Simulation summary

| formula | space group | system | functional | remark | result |
|---|---|---|---|---|---|
| Al4InSb5 | I-4m2 | - | HSE06 hybrid DFT | - | lowest zone-center optical phonon frequency (negative if imaginary) 44.19 cm-1 |
| LuN2Ta | P6_3/mmc | - | DFT (PBEsol) | - | lowest zone-center optical phonon frequency (negative if imaginary) 87.43 cm-1 |
| B19 WIr | Pmma | +1.5% biaxial strain in the (100) plane, other dimensions held | HSE06 hybrid DFT | - | lowest zone-center optical phonon frequency (negative if imaginary) 63.78 cm-1 |
| As4BeGe2Zn | I-4 | - | PET-MAD-S 1.6+D3(BJ) (machine-learned potential) | - | lowest zone-center optical phonon frequency (negative if imaginary) 90.45 cm-1 |
| Cs2I4Se | I4/mmm | under biaxial strain of -2.4% in the (001) plane | CHGNet 0.3.0+D3(BJ) (machine-learned potential) | - | lowest zone-center optical phonon frequency (negative if imaginary) -33.43 cm-1 |
| CdHgSSe | P3m1 | - | DFT-LDA | - | lowest zone-center optical phonon frequency (negative if imaginary) 18.15 cm-1 |
| SrAgI2Br | C2 | on the lattice of BaAgI2Br | r2SCAN meta-GGA | - | lowest zone-center optical phonon frequency (negative if imaginary) 20.81 cm-1; mean electronic dielectric constant ε∞ 3.710; directionally averaged long-wavelength refractive index 1.926 |
| AsLi3O4 | I-42m | - | DFT (PBEsol) | - | lowest zone-center optical phonon frequency (negative if imaginary) 243.9 cm-1; mean electronic dielectric constant ε∞ 2.848; directionally averaged long-wavelength refractive index 1.688; birefringence Δn (ne − no) 0.011 |
| Na2SiSrTe4 | I-42m | - | r2SCAN meta-GGA | - | lowest zone-center optical phonon frequency (negative if imaginary) 24.23 cm-1 |
| HfSnV | I4/mmm | - | DFT (PBEsol) | - | lowest zone-center optical phonon frequency (negative if imaginary) 76.47 cm-1 |
| Al7As2P5 | R3m | - | DFT (PBEsol) | - | lowest zone-center optical phonon frequency (negative if imaginary) 48.26 cm-1; mean electronic dielectric constant ε∞ 8.625; directionally averaged long-wavelength refractive index 2.937; birefringence Δn (ne − no) -0.001 |
| BLuRu3 | Pm-3m | in the HfRu3B lattice | HSE06 hybrid DFT | - | lowest zone-center optical phonon frequency (negative if imaginary) 123.6 cm-1 |
| SrNi2Sb2 | P-3m1 | - | HSE12s | - | lowest zone-center optical phonon frequency (negative if imaginary) 49.09 cm-1 |
| Ag3AuLa2 | Pmm2 | - | PET-OMat-S (machine-learned potential) | - | lowest zone-center optical phonon frequency (negative if imaginary) 48.20 cm-1 |
| ILiO3 | P6_3 | (0001) in-plane biaxial strain of +1.6%, no out-of-plane cell relaxation | r2SCAN meta-GGA | - | lowest zone-center optical phonon frequency (negative if imaginary) 81.31 cm-1 |
| BaHfSe3 | P-1 | - | DFT (PBEsol) | doubtful: differences from other cells or methods may come from unequal k-meshes, smearings or other settings | lowest zone-center optical phonon frequency (negative if imaginary) 24.67 cm-1 |
| Mo5Nb | Cmmm | - | r2SCAN meta-GGA | - | lowest zone-center optical phonon frequency (negative if imaginary) 146.5 cm-1 |
| Ti2NbAl5 | Pmm2 | - | DFT (PBEsol) | - | lowest zone-center optical phonon frequency (negative if imaginary) 166.1 cm-1; electron-phonon mass enhancement parameter λ 0.284; conduction-electron mean free path at 300 K 8.118 nm |
| zinc-blende CdTe | F-43m | +1.6% uniaxial strain along [110], other dimensions held | MACE-MPA-0 (machine-learned potential) | - | lowest zone-center optical phonon frequency (negative if imaginary) 119.6 cm-1 |
| calcite-type BGaO3 | - | [0001] axis strained uniaxially by +1.6% | DFT (PBEsol) | - | lowest zone-center optical phonon frequency (negative if imaginary) 211.3 cm-1; average κL at 300 K 15.04 W m-1 K-1; κ_lat ⊥ c at 300 K 14.84 W m-1 K-1; lattice thermal conductivity in the c direction at 300 K 15.44 W m-1 K-1; κl,avg (300 K, no isotope scattering) 15.28 W m-1 K-1 |
| BaCaSe4Sr2 | P2/m | - | r2SCAN meta-GGA | - | lowest zone-center optical phonon frequency (negative if imaginary) 65.29 cm-1 |
| AsMo | P-6m2 | - | N12 | - | lowest zone-center optical phonon frequency (negative if imaginary) 295.8 cm-1 |
| Cd2MgN4W | I-42m | - | DFT (PBEsol) | - | lowest zone-center optical phonon frequency (negative if imaginary) 111.1 cm-1; mean electronic dielectric constant ε∞ 6.466; average κL at 300 K 16.35 W m-1 K-1; κ_lat ⊥ c at 300 K 16.96 W m-1 K-1; lattice thermal conductivity in the c direction at 300 K 15.12 W m-1 K-1; κl,avg (300 K, no isotope scattering) 17.01 W m-1 K-1 |
| BaPbNb2O6 | Fm-3m | at 7.5 GPa | PET-OMat-S (machine-learned potential) | - | lowest zone-center optical phonon frequency (negative if imaginary) 39.44 cm-1 |
| Nb3Te2 | I4/mmm | -2% biaxial strain in the (001) plane | r2SCAN+D3(BJ) | - | lowest zone-center optical phonon frequency (negative if imaginary) 55.76 cm-1 |
| Br6CuHfLi | R3 | - | HSE06+D3(BJ) | - | lowest zone-center optical phonon frequency (negative if imaginary) 41.91 cm-1 |
| YCuOSe | P4/nmm | - | N12 | - | lowest zone-center optical phonon frequency (negative if imaginary) 59.61 cm-1; mean electronic dielectric constant ε∞ 7.886; directionally averaged long-wavelength refractive index 2.808 |
| AgCuIn | I4mm | - | DFT (PBEsol) | - | lowest zone-center optical phonon frequency (negative if imaginary) 112.8 cm-1 |
| Hg3S2Se | C2/c | - | DFT (PBEsol) | - | lowest zone-center optical phonon frequency (negative if imaginary) -38.35 cm-1 |
| CrNNb | P4/nmm | uniaxially strained by +2% along [001], zero transverse strain | r2SCAN meta-GGA | - | lowest zone-center optical phonon frequency (negative if imaginary) 138.4 cm-1 |
| CoSe2Ti3Zr3 | P-62m | - | SevenNet-0 (machine-learned potential) | - | lowest zone-center optical phonon frequency (negative if imaginary) 67.06 cm-1 |
| Mg4Cd2TeSe5 | P1 | - | DFT (PBEsol) | - | lowest zone-center optical phonon frequency (negative if imaginary) 39.03 cm-1; mean electronic dielectric constant ε∞ 5.700; directionally averaged long-wavelength refractive index 2.388 |